Within optB86b-vdW, Ta3Cu2 in I4/mmm is found to have an atomic volume of 15.6 Å³/atom.

Within HSE06 hybrid DFT, MgCd2Zn2S5 in Imm2 (+1% biaxial strain in the (001) plane) is found to have a lattice parameter a of 4.025 Å, a b of 4.026 Å, a c lattice constant of 28.10 Å, a density ρ of 3.940 g/cm³, a mean nearest-neighbour distance of 2.440 Å and a shortest Cd–neighbor distance in the first coordination shell of 2.533 Å.

Within vdW-DF-C09, Al₂Mg₂S₂Se₃ in P3̄m1 (-4.5% [11̄00] uniaxial strain) is found to have an energy relative to the unstrained structure of 11.34 meV atom⁻¹ and an axial stress under uniaxial loading (tensile positive) of -3.515 GPa.

Within SevenNet-0 (machine-learned potential), CuO₂Sr in Cmcm is found to have a largest normal-mode wavenumber at the simulation cell's Brillouin-zone center of 498.5 cm-1.

AlNiP in P4/nmm was studied in HSE06 hybrid DFT, where its average DOS within approximately ±0.2 eV of the Fermi level equals 0.073 states/eV per atom, its Voigt–Reuss–Hill shear modulus equals 42.05 GPa, its polycrystalline Young's modulus (Hill) equals 115.2 GPa, its elastic tensor component C11 equals 226.5 GPa, its elastic tensor component C12 equals 57.00 GPa and its elastic tensor component C13 equals 127.6 GPa.

Cd₂HgSSe₃Zn in Pmm2 was studied in DFT (PBEsol), where its atomic volume equals 25.8 Å³/atom.

F₅Fr₂Zn in P4/mmm (-2% [110] uniaxial strain) was studied in r2SCAN meta-GGA, where its lowest zone-center optical phonon frequency (negative if imaginary) equals 42.92 cm-1.

Hf2ZrSeTe5 in P3m1 (at 4 GPa) was studied in rVV10 (remark: without LO-TO splitting), where its highest optical phonon frequency at Γ equals 230 cm-1.

Within r2SCAN meta-GGA, PtNO2F6 in Cmmm is found to have a magnetic moment of 0.10 Bohr magnetons per atom.

Within DFT (PBEsol), AgPdTi₂ in Fm3̄m is found to have an average DOS within approximately ±0.2 eV of the Fermi level of 1.534 states/eV per atom, a mean Fermi velocity ⟨v_F⟩ of 2.400 10⁵ m/s, a near-E_F spin polarization of 13.94 %, a largest local spin magnetic moment μ_spin of 0.277 Bohr magnetons, an elastic tensor component C11 of 130.4 GPa and an elastic tensor component C12 of 150.1 GPa.

Within PBEsol+D3, BGaIn₂P₂Sb₂ in Pmm2 is found to have an average DOS within approximately ±0.4 eV of the Fermi level of 0.140 states/eV per atom.

Within r2SCAN+SOC, CuNbTaW in P4mm is found to have an atomic volume of 16.0 Å³/atom.

ordered Cs₁.₅K₀.₅Se in P4̄m2 was studied in DFT (PBEsol), where its Θ_D (elastic) equals 113.8 K.

Pt2CdCu in P4/mmm was studied in r2SCAN+D3(BJ)-ATM+SOC, where its enthalpy of formation equals -0.24 eV per atom.

Within HSE06 hybrid DFT, AgNi₂Sn in Cmcm (remark: doubtful: it includes the strain energy of another functional's geometry) is found to have an enthalpy of formation of -0.06 eV per atom.

Co₂GeSi₂ in P3̄m1 was studied in HSE12, where its calculated VBM–CBM gap equals 0.00 eV.